{"formula": "B3-type ZnO:Si with cation-site occupancies of 4.17% Si and 4.17% compensating vacancies", "case": "stress-free, one quasi-random Zn44Si2O48 cell", "xc": "HSE06 on r2SCAN+rVV10 geometries", "remark": "not checked against measurements", "highest filled level relative to the wurtzite phase's (aligned at the anions) [eV]": 0.10, "lowest empty level relative to the wurtzite phase's (aligned at the anions) [eV]": -0.14}
{"formula": "zinc blende Zn0.67Mg0.33O with Ca on 4.17% of the cation sites", "case": "stress-free, one quasi-random Zn30Mg16Ca2O48 cell", "xc": "HSE06 on r2SCAN+rVV10 geometries", "remark": "not checked against measurements", "highest filled level relative to the wurtzite phase's (aligned at the anions) [eV]": 0.01, "lowest empty level relative to the wurtzite phase's (aligned at the anions) [eV]": -0.11}
{"formula": "zinc blende polymorph of Al0.75Sc0.25N with an anion-site As fraction of 2.08%", "case": "stress-free, one quasi-random Al36Sc12N47As cell", "xc": "HSE06 on r2SCAN+rVV10 geometries", "remark": "not checked against measurements", "highest filled level relative to the wurtzite phase's (aligned at the anions) [eV]": 0.01, "lowest empty level relative to the wurtzite phase's (aligned at the anions) [eV]": -0.69}
{"formula": "h-BN-like GaN with 4.17% Cr substitution on the cation sublattice, layers constrained to be planar", "case": "stress-free, one quasi-random Ga46Cr2N48 cell", "xc": "HSE06 on r2SCAN+rVV10 geometries", "remark": "not checked against measurements", "highest filled level relative to the wurtzite phase's (aligned at the anions) [eV]": -0.54, "lowest empty level relative to the wurtzite phase's (aligned at the anions) [eV]": -0.02}
{"formula": "rock salt ZnO with Ga on 12.5% of the cation sites and compensating vacancies on 6.25% of the cation sites", "case": "stress-free, one quasi-random Zn39Ga6O48 cell", "xc": "HSE06 on r2SCAN+rVV10 geometries", "remark": "not checked against measurements", "highest filled level relative to the wurtzite phase's (aligned at the anions) [eV]": -0.10, "lowest empty level relative to the wurtzite phase's (aligned at the anions) [eV]": 0.26}
{"formula": "rock salt Al0.75Sc0.25N with As on 8.33% of the anion sites", "case": "stress-free, one quasi-random Al36Sc12N44As4 cell", "xc": "HSE06 on r2SCAN+rVV10 geometries", "remark": "not checked against measurements", "highest filled level relative to the wurtzite phase's (aligned at the anions) [eV]": 0.71, "lowest empty level relative to the wurtzite phase's (aligned at the anions) [eV]": 0.05}
{"formula": "layered hexagonal (held flat) AlN with Ga on 12.5% of the cation sites and La on 12.5% of the cation sites", "case": "stress-free, one quasi-random Al36Ga6La6N48 cell", "xc": "HSE06 on r2SCAN+rVV10 geometries", "remark": "not checked against measurements", "highest filled level relative to the wurtzite phase's (aligned at the anions) [eV]": 0.63, "lowest empty level relative to the wurtzite phase's (aligned at the anions) [eV]": -0.13}
{"formula": "cubic zinc-blende GaN with 4.17% of the cations substituted by Li and 4.17% by Ta", "case": "stress-free, one quasi-random Ga44Li2Ta2N48 cell", "xc": "HSE06 on r2SCAN+rVV10 geometries", "remark": "not checked against measurements", "highest filled level relative to the wurtzite phase's (aligned at the anions) [eV]": 1.06, "lowest empty level relative to the wurtzite phase's (aligned at the anions) [eV]": -0.26}
{"formula": "rock salt ZnO with S on 2.08% of the anion sites", "case": "stress-free, Zn48O47S cell", "xc": "HSE06 on r2SCAN+rVV10 geometries", "remark": "not checked against measurements", "highest filled level relative to the wurtzite phase's (aligned at the anions) [eV]": 0.13, "lowest empty level relative to the wurtzite phase's (aligned at the anions) [eV]": 0.23}